{"compound": "Ba7Bi2AsO2", "space_group": "No. 139", "method": "r²SCAN+rVV10", "Fermi-level density of states g(E_F) in the presence of SOC [per eV per atom]": 0.38}
{"compound": "TiPdPtGa", "space_group": "No. 216", "method": "r2SCAN", "Fermi-level density of states g(E_F) in the presence of SOC [per eV per atom]": 0.71}